First-principles data

When a (110) slab of B2 cesium iodide (film 12.7 angstroms in thickness) is calculated with DFT (PBEsol), the valence band maximum below the vacuum level is 4.97 eV. When CsI (Pm-3m) is measured, the ionisation energy is 6.45 eV (photoelectric threshold).
We ran PBE+D3(BJ) on Sb substituting for Se (next to 3 W) in WMoS2Se2 in P3m1 (1 in 8) and found that its length of lattice vector a is 3.219 Å, its lattice constant c is 12.51 Å, its average bond length at the dopant site (3 nearest neighbors) is 2.773 Å and its relative variation of the volume per atom is 0.896 %.
We ran DFT (PBE) on a (11-20) slab of sodium yttrium sulfide in R-3m, no. 166 (film 4.0 angstroms in thickness) and found that its E_vac − E_CBM is 2.52 eV.
When the (100) surface of perovskite BaZrS3 in Pnma (14.2 Å film) is calculated with DFT (PBEsol), the E_vac − E_CBM is 4.80 eV.
We ran revTPSS on an ultrathin sheet of lead sulfide and found that its valence band maximum below the vacuum level is 4.43 eV.
We ran DFT (PBE) on a Cu_Ti center in Hf2ZrTiO8 in I-4, no. 82 (1 of 4 replaced) and found that its calculated maximum gap around the Fermi energy is 2.553 eV and its calculated energy separation between the highest filled and lowest empty states is 0.259 eV.
When rutile magnesium fluoride in P4_2/mnm, no. 136 is calculated with DFT (PBEsol), the static dielectric constant κ is 5.4. In experiments on it, the static permittivity is 5.5.
When a (100) slab of NbWSi4 in C2/m, no. 12 (film 8.0 angstroms in thickness) is calculated with DFT (PBE), the surface energy is 2.05 J/m^2.
We ran PBE+D3(BJ) on Sb8TeSe4S7 in Pm and found that its average distance between Se and its 2 nearest neighbours is 2.741 Å and its average distance between Te and its 2 nearest neighbours is 2.918 Å.
We ran r2SCAN meta-GGA on a V_Ni^{0} center in CoNi3Si8 in Pm-3m, no. 221 (supercell size: 24 atoms, reference: pure elements) (remark: doubtful: it includes the strain energy of another functional's geometry) and found that its ΔE_f is 2.79 eV.
When TiNbO4 in Cmmm, no. 65 is calculated with DFT (PBE), the atomic volume is 11.4 Å^3/atom.
When Ga2HfZrP4F2 in Imm2 is calculated with PET-MAD-S 1.6+D3(BJ) (machine-learned potential), the highest zone-center phonon frequency of the computed cell is 433.1 1/cm.
When an ultrathin sheet of Janus PtSSe in P3m1, no. 156 (N = 3 layers) is calculated with DFT-LDA (remark: doubtful), the density of states within about 0.2 eV of the Fermi energy is 0.159 states/eV per atom.
When an As_Te center (site 2 of 4) in molybdenum ditelluride in P2_1/m, no. 11 (doped with 6.25% arsenic) is calculated with r²SCAN+D3(BJ), the density of states within about 0.4 eV of the Fermi energy is 0.304 states/eV per atom.
When a Sn_Ga center in InGaNSb in P3m1, no. 156 (doped with 25% tin) is calculated with DFT (PBEsol), the length of lattice vector a is 3.926 Å, the lattice constant c is 6.679 Å, the d_avg (doped site to nearest atom) is 2.122 Å and the relative variation of the volume per atom is 4.074 %.
We ran DFT (PBE) on a (110) slab of zinc blende gallium phosphide (film 17.5 angstroms in thickness) and found that its E_vac − E_CBM is 4.16 eV. As measured, it has an electron affinity of 3.45 eV (single crystal, (110) face, cleaved surface, approximate preliminary value, photoemission).
When Mn2SbAs in P-6m2, no. 187 is calculated with r2SCAN meta-GGA, the calculated VBM–CBM gap is 0.00 eV.
We ran r²SCAN+rVV10 on the (101) surface of RuNiSi4 in P4/mmm (6.4 Å film) and found that its calculated VBM–CBM gap is 0.00 eV.
We ran SevenNet-l3i5 (machine-learned potential) on a (100) slab of tetragonal zirconium trialuminide (film 8.0 angstroms in thickness) and found that its surface energy is 1.45 J/m^2.
When an ultrathin sheet of BiSbTe3 in C2/m, no. 12 (N = 2 layers) is calculated with vdW-DF-C09, the energy of cleavage is 0.46 J/m^2.
We ran PBE+D3 on a neutral Sn interstitial in SnO2 in Pbca (48-atom cell, Sn-rich) (remark: doubtful: it includes the strain energy of another functional's geometry) and found that its ΔE_f is 4.40 eV.
When a (110)-cut slab of LuAuSn (roughly 7 Å in thickness, outermost Au sites occupied by Zn) is calculated with DFT-LDA (remark: doubtful: the gap is so narrow that the bands may be crossed or inverted), the calculated min. direct gap is 0.166 eV.
We ran DFT (PBE) on a (100) slab of TiVO4 in I-4m2, no. 119 (film 7.5 angstroms in thickness) and found that its mean distance to the closest neighbouring atom is 1.830 Å, its slab thickness between the outermost nuclei is 6.106 Å and its shortest nearest-neighbor distance is 1.731 Å.
We ran DFT-LDA on Ge5SiN8 in F-43m, no. 216 (remark: doubtful: it includes the strain energy of another functional's geometry) and found that its heat of formation is -0.51 eV per atom.